Relaxed structures from a DFT study of Pb on Si's site at the perfect screw dislocation in Si (Fd-3m)

They can include metastable forms and reference structures, such as a clean host or a free molecule. Learned potentials proposed many of the starting structures, and made any amorphous part.

The defect in the dipole's cell (PbSi575, charge +2), relaxed in r2SCAN:
576
Lattice="20.3435 -18.8596 1.9249 19.8426 18.8596 -1.9245 0 0 15.3992" pbc="T T T"
Si 28.89 9.817 -0.951
Si 13.284 8.96 -0.697
Si 26.653 9.08 -0.732
Si 13.277 6.604 -0.628
Si 15.502 9.769 -0.556
Si 24.41 13.014 -0.577
Si 17.761 5.875 -0.464
Si 24.438 5.929 -0.529
Si 19.979 6.681 -0.451
Si 19.972 9.04 -0.497
Si 22.193 9.845 -0.537
Si 15.504 12.129 -0.527
Si 22.188 12.206 -0.487
Si 17.721 12.932 -0.45
Si 17.787 3.519 -0.319
Si 17.702 15.289 -0.317
Si 19.912 16.105 -0.296
Si 13.565 -0.454 0.048
Si 15.729 0.36 -0.027
Si 39.064 0.386 0.006
Si 19.856 18.458 -0.045
Si 5.598 0.442 0.079
Si 24.649 -3.501 0.397
Si 13.5 -2.813 0.364
Si 28.639 0.665 0.444
Si 5.487 2.786 0.36
Si 34.551 3.502 0.4
Si 26.871 -2.692 0.539
Si 32.34 2.701 0.539
Si 11.314 -3.702 0.647
Si 7.717 3.508 0.61
Si 11.305 -6.021 0.723
Si 7.71 5.882 0.705
Si 29.144 -6.679 0.837
Si 30.014 6.676 0.857
Si 30.02 9.035 0.928
Si 9.052 -6.684 1.046
Si 9.927 9.008 0.968
Si 9.924 6.646 1.051
Si 31.369 -5.934 1.191
Si 27.754 6.04 1.192
Si 12.165 9.741 1.193
Si 25.543 9.857 1.24
Si 31.363 -3.568 1.287
Si 12.2 2.675 1.349
Si 27.739 3.728 1.284
Si 14.409 5.838 1.341
Si 25.542 12.22 1.3
Si 6.763 -2.662 1.377
Si 16.629 6.641 1.437
Si 23.321 6.709 1.406
Si 16.625 8.999 1.383
Si 23.316 9.068 1.371
Si 18.845 9.804 1.427
Si 14.383 12.907 1.389
Si 4.545 -3.482 1.498
Si 33.586 -2.803 1.522
Si 25.562 2.8 1.542
Si 14.421 3.48 1.492
Si 21.102 5.905 1.481
Si 18.839 12.161 1.469
Si 21.056 12.968 1.459
Si 10.282 -0.55 1.604
Si 18.912 2.735 1.638
Si 21.123 3.546 1.618
Si 21.031 15.324 1.601
Si 33.527 -0.457 1.844
Si 23.307 -0.381 1.933
Si 2.2 0.419 1.904
Si 12.4 0.352 1.885
Si 18.981 0.383 1.905
Si 25.463 0.436 1.862
Si 35.736 0.359 1.927
Si 16.776 -0.433 1.954
Si 6.677 -0.338 2.026
Si 19.161 -16.12 2.185
Si 21.37 -15.305 2.204
Si 21.279 -3.538 2.211
Si 16.829 -2.787 2.19
Si 21.35 -12.948 2.338
Si 19.09 -6.695 2.344
Si 14.617 -3.588 2.293
Si 23.487 -2.723 2.258
Si 35.666 2.706 2.275
Si 4.362 3.576 2.285
Si 16.894 -12.207 2.38
Si 23.568 -12.146 2.412
Si 16.882 -9.851 2.432
Si 23.568 -9.788 2.444
Si 19.102 -9.052 2.388
Si 14.63 -5.944 2.426
Si 21.307 -5.893 2.354
Si 14.675 -13.002 2.476
Si 25.792 -6.626 2.512
Si 10.151 -2.772 2.514
Si 12.414 -9.089 2.63
Si 25.787 -8.982 2.58
Si 12.415 -6.74 2.635
Si 28.039 -3.491 2.579
Si 31.16 3.502 2.577
Si 28.028 -5.861 2.701
Si 8.812 2.866 2.656
Si 31.152 5.862 2.709
Si 8.71 0.562 2.932
Si 28.76 0.61 2.896
Si 28.891 9.834 2.907
Si 7.933 -5.864 3.037
Si 11.059 5.843 3.041
Si 32.518 -6.772 3.108
Si 28.905 2.916 3.123
Si 7.944 -3.496 3.156
Si 30.246 -2.769 3.21
Si 11.058 3.478 3.185
Si 13.284 6.62 3.23
Si 26.65 6.743 3.172
Si 13.283 8.979 3.161
Si 26.655 9.094 3.152
Si 24.433 5.94 3.332
Si 15.505 9.774 3.295
Si 22.19 9.839 3.31
Si 15.502 12.132 3.324
Si 24.407 13.003 3.262
Si 34.713 -3.594 3.442
Si 17.755 5.867 3.384
Si 19.973 6.675 3.396
Si 19.969 9.034 3.351
Si 22.186 12.198 3.36
Si 17.72 12.936 3.402
Si 36.927 -2.787 3.547
Si 3.395 -2.715 3.478
Si 15.562 2.694 3.472
Si 17.776 3.509 3.527
Si 24.447 3.582 3.462
Si 17.699 15.294 3.535
Si 22.238 2.771 3.566
Si 19.909 16.107 3.558
Si 26.735 -0.333 3.737
Si 3.246 -0.375 3.819
Si 36.901 -0.432 3.797
Si 15.601 0.352 3.832
Si 22.265 0.42 3.842
Si 39.1 0.385 3.84
Si 19.85 18.459 3.832
Si 13.376 -0.46 3.931
Si 20.084 -0.402 3.863
Si 5.409 0.438 3.896
Si 32.503 0.363 3.86
Si 22.497 -16.091 4.104
Si 18.038 -15.343 4.144
Si 17.949 -3.569 4.129
Si 20.159 -2.755 4.108
Si 30.382 -0.545 4.13
Si 24.636 -3.484 4.243
Si 13.487 -2.804 4.212
Si 5.474 2.796 4.211
Si 18.012 -12.984 4.286
Si 24.689 -12.929 4.338
Si 20.231 -12.178 4.274
Si 20.224 -9.819 4.315
Si 15.754 -6.723 4.339
Si 22.44 -6.655 4.302
Si 17.972 -5.925 4.264
Si 34.525 3.489 4.258
Si 13.543 -12.235 4.445
Si 15.759 -9.081 4.373
Si 22.446 -9.016 4.356
Si 24.662 -5.848 4.396
Si 26.854 -2.663 4.361
Si 32.304 2.685 4.403
Si 26.911 -12.148 4.508
Si 13.54 -9.882 4.511
Si 26.912 -9.794 4.519
Si 11.254 -3.525 4.461
Si 7.658 3.685 4.496
Si 11.264 -5.899 4.559
Si 7.67 6.003 4.569
Si 29.15 -6.687 4.686
Si 30.017 6.663 4.699
Si 29.141 -9.046 4.764
Si 9.931 9.02 4.816
Si 30.017 9.024 4.773
Si 9.047 -6.663 4.905
Si 9.921 6.663 4.894
Si 31.403 -6.025 5.007
Si 27.793 5.917 5.048
Si 31.414 -3.702 5.074
Si 27.799 3.551 5.149
Si 12.163 9.763 5.058
Si 25.526 9.885 5.095
Si 6.772 -2.694 5.198
Si 12.211 2.644 5.227
Si 14.41 5.821 5.19
Si 16.627 8.997 5.233
Si 23.309 9.072 5.224
Si 25.527 12.236 5.157
Si 14.385 12.908 5.244
Si 4.551 -3.499 5.336
Si 14.43 3.46 5.348
Si 21.093 5.91 5.332
Si 16.629 6.635 5.289
Si 23.309 6.713 5.26
Si 18.848 9.802 5.277
Si 18.844 12.162 5.317
Si 21.063 12.971 5.308
Si 33.599 -2.812 5.371
Si 25.574 2.796 5.387
Si 21.042 15.329 5.448
Si 8.69 0.532 5.451
Si 18.902 2.737 5.486
Si 21.112 3.553 5.468
Si 33.664 -0.452 5.693
Si 6.572 -0.371 5.731
Si 18.956 0.384 5.738
Si 25.653 0.447 5.669
Si 16.77 -0.435 5.761
Si 23.438 -0.371 5.764
Si 2.208 0.416 5.805
Si 35.832 0.36 5.766
Si 12.296 0.321 5.88
Si 19.172 -16.123 6.032
Si 16.821 -2.787 6.031
Si 21.381 -15.312 6.051
Si 14.611 -3.593 6.139
Si 21.287 -3.529 6.065
Si 23.501 -2.715 6.116
Si 35.679 2.701 6.115
Si 4.361 3.575 6.142
Si 21.357 -12.955 6.187
Si 16.885 -12.212 6.233
Si 19.101 -9.051 6.241
Si 19.094 -6.692 6.197
Si 21.313 -5.887 6.206
Si 14.664 -13.013 6.334
Si 23.575 -12.153 6.261
Si 16.879 -9.853 6.284
Si 23.568 -9.796 6.292
Si 14.629 -5.948 6.268
Si 25.794 -9.015 6.423
Si 12.405 -6.729 6.438
Si 25.789 -6.652 6.356
Si 28.01 -3.504 6.397
Si 8.82 2.753 6.362
Si 31.126 3.485 6.443
Si 12.407 -9.085 6.453
Si 28.013 -5.871 6.541
Si 10.161 -2.883 6.507
Si 31.135 5.855 6.563
Si 30.363 -0.582 6.651
Si 10.262 -0.577 6.784
Si 28.889 9.821 6.751
Si 7.916 -5.858 6.897
Si 30.259 -2.891 6.916
Si 11.041 5.84 6.882
Si 32.511 -6.745 6.985
Si 7.913 -3.494 7.035
Si 11.027 3.474 7.006
Si 26.647 6.743 6.972
Si 13.288 8.952 6.999
Si 26.651 9.089 6.974
Si 28.909 2.779 7.073
Si 13.279 6.599 7.07
Si 15.503 9.768 7.143
Si 24.409 13.015 7.126
Si 17.761 5.876 7.238
Si 24.435 5.934 7.173
Si 19.971 9.041 7.205
Si 22.192 9.846 7.165
Si 15.505 12.128 7.174
Si 22.188 12.207 7.214
Si 17.722 12.93 7.249
Si 34.717 -3.596 7.294
Si 3.415 -2.718 7.321
Si 15.578 2.702 7.334
Si 24.448 3.577 7.307
Si 19.978 6.682 7.252
Si 36.925 -2.787 7.404
Si 22.236 2.77 7.407
Si 17.787 3.52 7.383
Si 17.703 15.287 7.383
Si 19.913 16.104 7.403
Si 32.398 0.321 7.565
Si 22.277 0.415 7.645
Si 3.38 -0.374 7.679
Si 20.073 -0.402 7.69
Si 26.644 -0.374 7.693
Si 36.891 -0.435 7.673
Si 15.727 0.36 7.677
Si 39.075 0.387 7.702
Si 19.862 18.458 7.652
Si 13.564 -0.453 7.751
Si 5.602 0.442 7.779
Si 28.758 0.548 7.928
Si 22.494 -16.089 7.965
Si 18.044 -15.34 7.988
Si 17.941 -3.564 7.976
Si 20.152 -2.754 7.955
Si 18.016 -12.984 8.132
Si 20.233 -12.179 8.119
Si 17.964 -5.922 8.113
Si 24.643 -3.504 8.093
Si 13.5 -2.812 8.065
Si 5.488 2.786 8.059
Si 34.526 3.467 8.095
Si 24.692 -12.929 8.198
Si 20.225 -9.822 8.163
Si 15.752 -9.082 8.224
Si 22.445 -9.02 8.203
Si 15.745 -6.723 8.19
Si 22.439 -6.662 8.151
Si 24.661 -5.863 8.242
Si 26.862 -2.697 8.227
Si 32.306 2.646 8.219
Si 13.526 -12.23 8.296
Si 11.314 -3.7 8.348
Si 7.718 3.508 8.309
Si 26.906 -12.13 8.406
Si 13.523 -9.864 8.357
Si 26.91 -9.781 8.395
Si 11.305 -6.019 8.424
Si 7.71 5.882 8.403
Si 29.148 -6.679 8.53
Si 29.145 -9.041 8.614
Si 30.015 6.673 8.554
Si 30.02 9.032 8.627
Si 9.051 -6.681 8.748
Si 9.924 6.647 8.749
Si 9.927 9.009 8.665
Si 31.371 -5.932 8.863
Si 31.374 -3.567 8.936
Si 27.762 6.012 8.878
Si 12.166 9.74 8.882
Si 25.542 9.858 8.945
Si 12.2 2.676 9.049
Si 27.754 3.693 8.955
Si 14.408 5.84 9.042
Si 25.542 12.222 9.003
Si 6.763 -2.662 9.078
Si 16.628 6.642 9.139
Si 23.321 6.71 9.109
Si 16.624 9 9.085
Si 23.316 9.069 9.073
Si 18.844 9.804 9.129
Si 14.38 12.909 9.087
Si 4.544 -3.481 9.2
Si 33.592 -2.808 9.218
Si 25.57 2.796 9.233
Si 14.42 3.481 9.194
Si 21.102 5.906 9.183
Si 18.837 12.162 9.171
Si 21.054 12.969 9.161
Si 10.281 -0.549 9.305
Si 18.913 2.736 9.34
Si 21.124 3.547 9.321
Si 21.03 15.324 9.303
Si 33.514 -0.459 9.492
Si 25.501 0.433 9.544
Si 23.335 -0.381 9.621
Si 2.204 0.418 9.602
Si 12.399 0.353 9.586
Si 18.982 0.383 9.611
Si 35.729 0.358 9.596
Si 16.776 -0.432 9.658
Si 6.677 -0.337 9.728
Si 19.163 -16.121 9.885
Si 21.372 -15.305 9.903
Si 21.28 -3.539 9.91
Si 16.829 -2.787 9.891
Si 21.35 -12.949 10.038
Si 19.089 -6.7 10.043
Si 14.616 -3.589 9.994
Si 23.491 -2.725 9.958
Si 35.661 2.701 9.969
Si 4.363 3.574 9.985
Si 16.881 -12.222 10.08
Si 23.568 -12.148 10.111
Si 16.875 -9.861 10.131
Si 23.567 -9.79 10.143
Si 19.097 -9.059 10.088
Si 14.63 -5.945 10.127
Si 21.306 -5.895 10.053
Si 14.658 -13.027 10.172
Si 25.791 -6.632 10.21
Si 10.151 -2.772 10.214
Si 12.414 -9.091 10.33
Si 25.786 -8.987 10.278
Si 12.414 -6.742 10.335
Si 28.037 -3.507 10.262
Si 31.157 3.483 10.263
Si 28.027 -5.872 10.395
Si 28.785 0.573 10.414
Si 8.811 2.868 10.356
Si 31.152 5.848 10.404
Si 8.709 0.563 10.633
Si 28.893 9.83 10.606
Si 7.933 -5.864 10.739
Si 11.057 5.846 10.741
Si 32.519 -6.775 10.787
Si 28.912 2.865 10.791
Si 26.66 9.079 10.848
Si 7.943 -3.495 10.857
Si 30.262 -2.821 10.859
Si 11.058 3.481 10.884
Si 13.281 6.627 10.929
Si 26.662 6.721 10.863
Si 13.279 8.989 10.86
Si 24.439 5.934 11.03
Si 15.502 9.777 10.995
Si 22.189 9.839 11.011
Si 15.497 12.135 11.024
Si 24.406 13.004 10.964
Si 34.709 -3.591 11.146
Si 17.754 5.868 11.085
Si 19.973 6.676 11.097
Si 19.968 9.035 11.052
Si 22.186 12.199 11.061
Si 17.715 12.939 11.102
Si 36.924 -2.789 11.246
Si 3.394 -2.715 11.179
Si 15.561 2.696 11.173
Si 17.776 3.51 11.228
Si 24.458 3.578 11.158
Si 17.694 15.297 11.237
Si 22.247 2.769 11.264
Si 19.905 16.108 11.259
Si 26.786 -0.345 11.407
Si 3.244 -0.374 11.521
Si 36.895 -0.433 11.476
Si 15.599 0.353 11.534
Si 22.29 0.416 11.536
Si 32.535 0.364 11.522
Si 39.095 0.384 11.529
Si 19.838 18.459 11.53
Si 30.421 -0.571 11.569
Si 13.375 -0.46 11.632
Si 20.101 -0.402 11.561
Si 5.408 0.438 11.597
Si 22.498 -16.092 11.803
Si 18.033 -15.346 11.841
Si 17.952 -3.569 11.829
Si 20.163 -2.756 11.808
Si 24.645 -3.489 11.94
Si 13.486 -2.804 11.913
Si 5.473 2.796 11.911
Si 18.009 -12.988 11.984
Si 24.689 -12.931 12.037
Si 20.228 -12.181 11.972
Si 20.222 -9.822 12.014
Si 15.755 -6.726 12.038
Si 22.439 -6.658 12
Si 17.973 -5.926 11.963
Si 34.521 3.483 11.956
Si 13.54 -12.243 12.143
Si 15.757 -9.085 12.072
Si 22.444 -9.019 12.054
Si 24.661 -5.855 12.094
Si 26.868 -2.677 12.053
Si 32.297 2.678 12.096
Si 26.911 -12.151 12.207
Si 13.538 -9.889 12.209
Si 26.911 -9.797 12.218
Si 11.254 -3.526 12.161
Si 7.657 3.685 12.196
Si 11.264 -5.901 12.259
Si 7.669 6.004 12.269
Si 29.148 -6.691 12.384
Si 30.022 6.651 12.397
Si 29.141 -9.048 12.462
Si 9.93 9.023 12.518
Si 30.019 9.015 12.471
Si 9.048 -6.666 12.605
Si 9.921 6.666 12.595
Si 31.41 -6.045 12.689
Si 27.804 5.888 12.74
Si 31.421 -3.731 12.753
Si 27.812 3.513 12.842
Si 12.159 9.771 12.762
Si 25.529 9.877 12.789
Si 6.771 -2.693 12.898
Si 12.21 2.646 12.926
Si 14.407 5.827 12.89
Si 16.625 8.998 12.932
Si 23.311 9.069 12.922
Si 25.528 12.231 12.853
Si 14.381 12.911 12.946
Si 4.55 -3.498 13.037
Si 14.428 3.464 13.047
Si 21.096 5.908 13.03
Si 16.628 6.637 12.988
Si 23.314 6.71 12.958
Si 18.846 9.804 12.976
Si 18.842 12.164 13.016
Si 21.061 12.972 13.007
Si 33.591 -2.804 13.077
Si 25.581 2.788 13.084
Si 21.04 15.331 13.147
Si 8.689 0.532 13.153
Si 18.906 2.736 13.184
Si 21.117 3.55 13.165
Si 6.571 -0.37 13.432
Si 33.678 -0.436 13.386
Si 18.964 0.383 13.433
Si 25.697 0.443 13.355
Si 16.776 -0.436 13.458
Si 23.47 -0.373 13.459
Si 2.199 0.416 13.504
Si 35.846 0.363 13.452
Si 12.295 0.322 13.579
Si 19.169 -16.126 13.729
Si 21.378 -15.317 13.749
Si 16.822 -2.787 13.73
Si 14.611 -3.594 13.838
Si 21.295 -3.528 13.764
Si 23.512 -2.717 13.814
Si 35.68 2.704 13.813
Si 4.358 3.574 13.842
Si 21.353 -12.96 13.885
Si 16.883 -12.214 13.932
Si 19.1 -9.052 13.94
Si 19.095 -6.693 13.896
Si 21.315 -5.887 13.905
Si 14.662 -13.017 14.034
Si 23.57 -12.162 13.96
Si 16.879 -9.854 13.984
Si 23.559 -9.808 13.992
Si 14.629 -5.95 13.967
Si 25.783 -9.035 14.124
Si 12.405 -6.732 14.137
Si 25.768 -6.68 14.055
Si 27.976 -3.56 14.105
Si 8.82 2.754 14.063
Si 12.407 -9.09 14.151
Si 27.986 -5.911 14.242
Si 10.161 -2.883 14.206
Si 31.123 3.474 14.154
Pb 30.296 -0.557 14.295
Si 31.134 5.847 14.266
Si 10.262 -0.578 14.483
Si 7.916 -5.86 14.595
Si 30.234 -3.108 14.629
Si 11.041 5.842 14.583
Si 32.504 -6.733 14.692
Si 7.913 -3.495 14.734
Si 11.027 3.475 14.706
Si 26.652 6.732 14.664
Si 28.894 2.813 14.82
Si 34.709 -3.592 14.996
Si 3.413 -2.717 15.021
Si 15.578 2.702 15.031
Si 24.452 3.572 15.005
Si 36.919 -2.784 15.105
Si 22.239 2.768 15.105
Si 22.287 0.412 15.336
Si 32.548 0.409 15.318
Si 3.374 -0.373 15.379
Si 20.08 -0.402 15.384
Si 26.622 -0.365 15.427
Si 36.876 -0.433 15.379
Si 22.491 -16.09 15.665
Si 18.045 -15.338 15.686
Si 17.943 -3.564 15.674
Si 20.155 -2.754 15.652
Si 18.018 -12.981 15.831
Si 20.234 -12.178 15.818
Si 17.966 -5.922 15.812
Si 24.69 -12.93 15.898
Si 20.226 -9.821 15.862
Si 15.752 -9.082 15.923
Si 22.445 -9.02 15.902
Si 15.745 -6.723 15.889
Si 22.439 -6.66 15.852
Si 24.661 -5.862 15.942
Si 13.526 -12.232 15.997
Si 26.905 -12.132 16.107
Si 13.523 -9.866 16.056
Si 26.907 -9.783 16.097
Si 29.143 -9.041 16.319
